Simulation summary

At the HSE06 on r2SCAN geometries level, an O atom (bonded to 1 In, 1 Ga and 1 Zn; to 2 In, 1 Ga and 1 Zn without the defect; 3.17 Å from the defect) at interstitial H (charge +1; as a hydroxyl; nearest metals Zn at 2.4 Å, In at 2.6 Å, In at 2.7 Å, Zn at 2.9 Å and Zn at 3.0 Å) in amorphous InGaZnO4 generated with a cooling rate of 3 K/ps (remark: such values missed their lab check; a learned potential made the glass) shows a quadrupole coupling C_Q of ¹⁷O of 5.47 MHz.